amorphous ternary oxide containing indium and gallium in a mole ratio of 1 to 2, O atom (neighbours Ga at 1.92 Å (which has 5 O), In at 2.13 Å (6 O), In at 2.14 Å (6 O), In at 2.38 Å (6 O)), non-defective cell, melt-quench realization 3, spectrum broadened by 1 eV, photon energies calibrated using the experimental ZnO peak by LAK with a full core hole on r²SCAN geometries (remark: not checked against measurements; a learned potential made the glass) => O K-edge XANES peak height (absolute cross section, peak 1 of 4) 1.00 Mb, O K-edge absorption cross section at the 2nd of 4 peaks 0.68 Mb, O K-edge absorption cross section at the 3rd of 4 peaks 0.84 Mb, O K-edge XAS intensity at the top of peak 4 of 4 (as a cross section) 0.39 Mb
low-density non-crystalline InGaZnO<sub>4</sub> (mass density 5.24 g/cm³), O atom (neighbours Ga at 1.85 Å (which has 4 O), Zn at 2.10 Å (4 O), In at 2.22 Å (5 O), In at 2.25 Å (5 O)), non-defective cell, melt-quench realization 7, spectrum broadened by 1 eV, photon energies calibrated using the experimental ZnO peak by r²SCAN with a full core hole (remark: not checked against measurements; a learned potential made the glass) => O K-edge XANES peak height (absolute cross section, peak 1 of 4) 1.47 Mb, O K-edge absorption cross section at the 2nd of 4 peaks 0.69 Mb, O K-edge absorption cross section at the 3rd of 4 peaks 0.68 Mb, O K-edge XAS intensity at the top of peak 4 of 4 (as a cross section) 0.60 Mb
a-In–Ga–Zn–O with cation ratio In:Ga:Zn = 2:2:1, O atom (neighbours Zn at 1.96 Å (which has 4 O), Zn at 1.97 Å (4 O), In at 2.18 Å (6 O), In at 2.23 Å (5 O)), non-defective cell, melt-quench realization 5, spectrum broadened by 1 eV, photon energies calibrated using the experimental ZnO peak by LAK with a full core hole on r²SCAN geometries (remark: not checked against measurements; a learned potential made the glass) => O K-edge XANES peak height (absolute cross section, peak 1 of 2) 0.95 Mb, O K-edge absorption cross section at the 2nd of 2 peaks 0.89 Mb
amorphous ternary oxide containing indium and gallium in a mole ratio of 1 to 5, O atom (neighbours Ga at 1.87 Å (which has 5 O), Ga at 1.96 Å (5 O), Ga at 1.99 Å (5 O)), non-defective cell, melt-quench realization 4, spectrum broadened by 1 eV, photon energies calibrated using the experimental ZnO peak by r²SCAN with a full core hole (remark: not checked against measurements; a learned potential made the glass) => O K-edge XANES peak height (absolute cross section, peak 1 of 3) 1.32 Mb, O K-edge absorption cross section at the 2nd of 3 peaks 0.89 Mb, O K-edge absorption cross section at the 3rd of 3 peaks 0.40 Mb
amorphous ternary oxide containing indium and zinc in a mole ratio of 2 to 1, O atom (neighbours Zn at 2.05 Å (which has 4 O), In at 2.05 Å (5 O), Zn at 2.07 Å (4 O), In at 2.28 Å (5 O); 2.5 Å from the defect) at an O vacancy (charge +2; the missing O was bonded to 1 In and 3 Zn; nearest metals Zn at 2.0 Å, Zn at 2.0 Å, Zn at 2.3 Å, In at 2.7 Å and In at 3.3 Å), smeared by 1 eV, energy axis anchored to the peak position measured for ZnO by r²SCAN with half a core hole (remark: not checked against measurements; a learned potential made the glass) => O K-edge XANES peak height (absolute cross section, peak 1 of 4) 0.90 Mb, O K-edge absorption cross section at the 2nd of 4 peaks 0.97 Mb, O K-edge absorption cross section at the 3rd of 4 peaks 0.95 Mb, O K-edge XAS intensity at the top of peak 4 of 4 (as a cross section) 0.54 Mb
amorphous ternary oxide containing gallium and zinc in a mole ratio of 1 to 5, O atom (neighbours Ga at 1.80 Å (which has 4 O), Ga at 1.82 Å (4 O), Zn at 1.96 Å (4 O)), non-defective cell, melt-quench realization 1, spectrum broadened by 1 eV, photon energies calibrated using the experimental ZnO peak by r²SCAN with a full core hole (remark: not checked against measurements; a learned potential made the glass) => σ<sub>abs</sub> at the only O K-edge peak 1.23 Mb
a-In–Ga–Zn–O with cation ratio In:Ga:Zn = 1:2:1, O atom (neighbours Ga at 1.85 Å (which has 5 O), Zn at 1.94 Å (4 O), In at 2.27 Å (5 O)), non-defective cell, melt-quench realization 6, spectrum broadened by 1 eV, photon energies calibrated using the experimental ZnO peak by r²SCAN with a full core hole (remark: not checked against measurements; a learned potential made the glass) => O K-edge XANES peak height (absolute cross section, peak 1 of 2) 0.91 Mb, O K-edge absorption cross section at the 2nd of 2 peaks 0.94 Mb
amorphous In2O3, O atom (neighbours In at 2.10 Å (which has 6 O), In at 2.24 Å (6 O), In at 2.31 Å (6 O), In at 2.31 Å (6 O)), defect-free, quenched sample 5, 1 eV broadening, energy scale calibrated to ZnO's measured peak by r²SCAN with half a core hole (remark: not checked against measurements; a learned potential made the glass) => O K-edge XANES peak height (absolute cross section, peak 1 of 2) 1.25 Mb, O K-edge absorption cross section at the 2nd of 2 peaks 0.89 Mb
a-In–Ga–Zn–O with cation ratio In:Ga:Zn = 2:1:3, O atom (neighbours Ga at 1.87 Å (which has 4 O), Ga at 1.92 Å (4 O), Zn at 2.00 Å (4 O); 1.8 Å from the defect) at an O vacancy (charge +2; the missing O was bonded to 1 In, 1 Ga and 2 Zn; nearest metals Zn at 2.2 Å, Ga at 2.3 Å, Zn at 2.4 Å, In at 2.6 Å and Zn at 3.4 Å), smeared by 1 eV, energy axis anchored to the peak position measured for ZnO by LAK with a full core hole on r²SCAN geometries (remark: not checked against measurements; a learned potential made the glass) => O K-edge XANES peak height (absolute cross section, peak 1 of 2) 1.12 Mb, O K-edge absorption cross section at the 2nd of 2 peaks 0.65 Mb
amorphous ternary oxide containing gallium and zinc in a mole ratio of 1 to 1, O atom (neighbours Ga at 1.85 Å (which has 4 O), Ga at 1.89 Å (4 O), Ga at 1.98 Å (3 O); 3.07 Å from the defect) at an O vacancy (charge 0; the missing O was bonded to 1 Ga and 3 Zn; nearest metals Zn at 1.6 Å, Ga at 1.6 Å, Zn at 1.8 Å, Ga at 3.0 Å and Zn at 3.0 Å), smeared by 1 eV, energy axis anchored to the peak position measured for ZnO by r²SCAN with half a core hole (remark: not checked against measurements; a learned potential made the glass) => σ<sub>abs</sub> at the only O K-edge peak 1.33 Mb
amorphous ternary oxide containing gallium and zinc in a mole ratio of 2 to 1, O atom (neighbours Ga at 1.81 Å (which has 4 O), Ga at 1.86 Å (4 O), Zn at 1.99 Å (4 O)), non-defective cell, melt-quench realization 6, spectrum broadened by 1 eV, photon energies calibrated using the experimental ZnO peak by r²SCAN with a full core hole (remark: not checked against measurements; a learned potential made the glass) => O K-edge XANES peak height (absolute cross section, peak 1 of 3) 0.76 Mb, O K-edge absorption cross section at the 2nd of 3 peaks 1.38 Mb, O K-edge absorption cross section at the 3rd of 3 peaks 0.38 Mb
amorphous In-Zn oxide (In:Zn = 5:1), O atom (neighbours In at 2.03 Å (which has 5 O), In at 2.06 Å (5 O), In at 2.12 Å (5 O)), defect-free, quenched sample 5, 1 eV broadening, energy scale calibrated to ZnO's measured peak by r²SCAN with half a core hole (remark: not checked against measurements; a learned potential made the glass) => O K-edge XANES peak height (absolute cross section, peak 1 of 3) 1.20 Mb, O K-edge absorption cross section at the 2nd of 3 peaks 0.93 Mb, O K-edge absorption cross section at the 3rd of 3 peaks 0.49 Mb
a-In–Ga–Zn–O with cation ratio In:Ga:Zn = 5:1:6, O atom (neighbours Ga at 1.85 Å (which has 4 O), Zn at 1.97 Å (4 O), Zn at 2.10 Å (4 O), In at 2.24 Å (6 O); 3.59 Å from the defect) at an O vacancy (charge 0; the missing O was bonded to 2 In and 2 Zn; nearest metals In at 1.8 Å, In at 1.9 Å, Zn at 2.0 Å, Zn at 2.6 Å and Ga at 3.7 Å), smeared by 1 eV, energy axis anchored to the peak position measured for ZnO by r²SCAN with a full core hole (remark: not checked against measurements; a learned potential made the glass) => O K-edge XANES peak height (absolute cross section, peak 1 of 3) 1.06 Mb, O K-edge absorption cross section at the 2nd of 3 peaks 1.03 Mb, O K-edge absorption cross section at the 3rd of 3 peaks 0.35 Mb
amorphous In-Ga-Zn oxide (In:Ga:Zn = 1:4:1), O atom (neighbours Ga at 1.86 Å (which has 4 O), Ga at 1.87 Å (4 O), In at 2.18 Å (5 O)), defect-free, quenched sample 3, 1 eV broadening, energy scale calibrated to ZnO's measured peak by r²SCAN with a full core hole (remark: not checked against measurements; a learned potential made the glass) => O K-edge XANES peak height (absolute cross section, peak 1 of 4) 1.09 Mb, O K-edge absorption cross section at the 2nd of 4 peaks 1.07 Mb, O K-edge absorption cross section at the 3rd of 4 peaks 0.96 Mb, O K-edge XAS intensity at the top of peak 4 of 4 (as a cross section) 0.41 Mb
amorphous ternary oxide containing indium and gallium in a mole ratio of 2 to 1, O atom (neighbours Ga at 1.94 Å (which has 5 O), In at 2.13 Å (6 O), In at 2.23 Å (6 O), In at 2.27 Å (6 O)), non-defective cell, melt-quench realization 3, spectrum broadened by 1 eV, photon energies calibrated using the experimental ZnO peak by r²SCAN with half a core hole (remark: not checked against measurements; a learned potential made the glass) => O K-edge XANES peak height (absolute cross section, peak 1 of 2) 1.32 Mb, O K-edge absorption cross section at the 2nd of 2 peaks 0.68 Mb
amorphous ternary oxide containing indium and zinc in a mole ratio of 1 to 1, O atom (neighbours Zn at 1.86 Å (which has 4 O), Zn at 2.00 Å (4 O), Zn at 2.02 Å (5 O), In at 2.09 Å (5 O)), non-defective cell, melt-quench realization 6, spectrum broadened by 1 eV, photon energies calibrated using the experimental ZnO peak by r²SCAN with a full core hole (remark: not checked against measurements; a learned potential made the glass) => O K-edge XANES peak height (absolute cross section, peak 1 of 2) 1.12 Mb, O K-edge absorption cross section at the 2nd of 2 peaks 0.90 Mb